DFT results

Calculations on the (10-10) surface of hexagonal PdNb9As7 (space group P-6) (top layer Nb, then Pd and NbAs and, on the other side, top layer As, then NbAs) with r2SCAN yield a γ_avg of 1.74 J m⁻² and a mean surface stress (fxx + fyy)/2 (tension positive) of 0.1 N/m.

Calculations on the (111) surface of Ag2HgSiO4 (space group Fmm2) (ending in half a plane of Hg over O) with r2SCAN yield a γ_avg of 0.58 J m⁻² and a mean surface stress (fxx + fyy)/2 (tension positive) of -1.7 N/m.

Calculations on the (0001) surface of hexagonal Fe2Mn3Si3 (space group P6_3/mcm) (top layer Mn3Si3, then 2 Fe and, on the other side, top layer 2 Fe, then Mn3Si3) with r2SCAN yield a γ_avg of 1.92 J m⁻² and a mean surface stress (fxx + fyy)/2 (tension positive) of 0.8 N/m.

With r2SCAN+rVV10, we obtain for the (10-11) surface of rhombohedral Bi4La8SbTe3 (space group R-3m) (top layer a half layer of La, then Bi2SbTe and, on the other side, top layer a half layer of La, then Bi2Te2) a γ_avg of 1.26 J m⁻² and a mean surface stress (fxx + fyy)/2 (tension positive) of -0.1 N/m.

With r2SCAN, we obtain for the (101) surface of ScCo2Si2 (space group I4/mmm) (ending in Co over Si and, on the other side, ending in Sc over Co) a γ_avg of 2.51 J m⁻² and a mean surface stress (fxx + fyy)/2 (tension positive) of 0.7 N/m.

With r2SCAN, we obtain for the (110) surface of orthorhombic YGe2 (space group Cmmm) (top layer Ge, then Ge and Ge and, on the other side, top layer Ge, then Y) a γ_avg of 1.05 J m⁻² and a mean surface stress (fxx + fyy)/2 (tension positive) of 0.4 N/m.

Calculations on the (10-11) surface of hexagonal ZnV4GeC2 (space group P-6m2) (top layer V, then C and, on the other side, top layer Ge, then V and C) with r2SCAN yield a γ_avg of 2.18 J m⁻² and a mean surface stress (fxx + fyy)/2 (tension positive) of 1.4 N/m.

With r2SCAN+rVV10, we obtain for the (001) surface of tetragonal Bi6LaCa (space group P4/mmm) (top layer a half layer of Bi, then CaBi and, on the other side, top layer a half layer of Bi, then LaBi) a γ_avg of 0.63 J m⁻² and a mean surface stress (fxx + fyy)/2 (tension positive) of 1.4 N/m.

With r2SCAN, we obtain for the (10-11) surface of hexagonal AlAgZr (space group P-6m2) (top layer Ag, then Zr and, on the other side, top layer Al, then Zr) a γ_avg of 1.54 J m⁻² and a mean surface stress (fxx + fyy)/2 (tension positive) of 0.8 N/m.

Calculations on the (0001) surface of hexagonal SnPtEr (space group P-62m) (top layer Pt2Sn3, then Er3Pt and, on the other side, top layer Er3Pt, then Pt2Sn3) with r2SCAN yield a γ_avg of 1.53 J m⁻² and a mean surface stress (fxx + fyy)/2 (tension positive) of 0.8 N/m.

Calculations on the (111) surface of cubic Mo4GaSe8 (space group F-43m) (top layer Mo, then 3 Se and, on the other side, top layer Ga, then Se) with r2SCAN yield a γ_avg of 0.67 J m⁻² and a mean surface stress (fxx + fyy)/2 (tension positive) of 0.3 N/m.

With r2SCAN, we obtain for the (100) surface of cubic AlIrNiHf (space group F-43m) (top layer a half layer of NiIr, then HfAl) a γ_avg of 2.58 J m⁻² and a mean surface stress (fxx + fyy)/2 (tension positive) of 2.4 N/m.

With r2SCAN, we obtain for the (10-10) surface of hexagonal SnInZr6 (space group P-6m2) (top layer ZrSn, then 2 Zr and, on the other side, top layer ZrIn, then 2 Zr) a γ_avg of 1.60 J m⁻² and a mean surface stress (fxx + fyy)/2 (tension positive) of 2.3 N/m.

Calculations on the (001) surface of triclinic Ga5Rh3 (space group P-1) (top layer RhGa, then RhGa and, on the other side, top layer Ga, then Rh) with r2SCAN yield a γ_avg of 1.45 J m⁻² and a mean surface stress (fxx + fyy)/2 (tension positive) of 2.0 N/m.

Calculations on the (101) surface of tetragonal BeGeSb2 (space group I-42d) (top layer Sb, then Be and, on the other side, top layer Be, then Sb) with r2SCAN+rVV10 yield a γ_avg of 0.99 J m⁻² and a mean surface stress (fxx + fyy)/2 (tension positive) of 1.2 N/m.

Calculations on the (10-10) surface of trigonal ZnLa6Ge2S14 (space group P3) (top layer a half layer of Zn, then S) with r2SCAN yield a γ_avg of 0.64 J m⁻², a position of filled surface states above the valence band edge of 0.17 eV and a mean surface stress (fxx + fyy)/2 (tension positive) of 0.4 N/m.

Calculations on the (100) surface of triclinic W3TeO12 (space group P1) (top layer 2 O, then O and 2 W and, on the other side, top layer 2 O, then O and WTe) with r2SCAN yield a γ_avg of 1.06 J m⁻², a position of filled surface states above the valence band edge of 0.79 eV and a mean surface stress (fxx + fyy)/2 (tension positive) of -0.8 N/m.

Calculations on the (001) surface of monoclinic BiAsN (space group Cm) (top layer Bi, then As and, on the other side, top layer N, then N) with r2SCAN+rVV10 yield a γ_avg of 0.069 J m⁻², a cleavage energy Ecl of 8.7 meV/Å^2 and a mean surface stress (fxx + fyy)/2 (tension positive) of 0.0 N/m.

Calculations on the (10-10) surface of trigonal MnZnBaF6 (space group P312) (top layer a half layer of BaF2, then Zn and, on the other side, top layer a half layer of BaF2, then Mn) with r2SCAN+U yield a γ_avg of 0.59 J m⁻², a position of filled surface states above the valence band edge of 0.24 eV and a mean surface stress (fxx + fyy)/2 (tension positive) of 0.0 N/m.

With r2SCAN, we obtain for the (101) surface of tetragonal Mn3Ge (top layer Mn, then Mn and Ge and, on the other side, top layer Mn, then Ge) a γ_avg of 1.75 J m⁻² and a mean surface stress (fxx + fyy)/2 (tension positive) of 0.6 N/m.

With r2SCAN, we obtain for the (10-11) surface of phenakite-type MoLi2O4 (top layer O, then Li, Mo, O, Li (out of LiO) and 2 O and, on the other side, top layer O (out of LiO), then Li, Li, O, Mo, O, O and O) a γ_avg of 0.55 J m⁻², a position of filled surface states above the valence band edge of 0.94 eV and a mean surface stress (fxx + fyy)/2 (tension positive) of -0.3 N/m.

With r2SCAN, we obtain for the (001) surface of tetragonal Pd2YbSi2 (space group I4/mmm) (top layer Yb, then Si and, on the other side, top layer Si, then 2 Pd) a γ_avg of 1.57 J m⁻² and a mean surface stress (fxx + fyy)/2 (tension positive) of 0.1 N/m.

With r2SCAN, we obtain for the (101) surface of tetragonal LuBa2O4 (space group I4/mmm) (top layer O, then Ba and, on the other side, top layer Ba, then O) a γ_avg of 0.85 J m⁻² and a mean surface stress (fxx + fyy)/2 (tension positive) of -0.4 N/m.

Calculations on the (110) surface of orthorhombic Ga6La4O15 (space group Ima2) (top layer a half layer of Ga, then O) with r2SCAN yield a γ_avg of 1.29 J m⁻², a position of filled surface states above the valence band edge of 0.43 eV, an onset of empty surface states below the bulk CB edge of 0.65 eV and a mean surface stress (fxx + fyy)/2 (tension positive) of -0.2 N/m.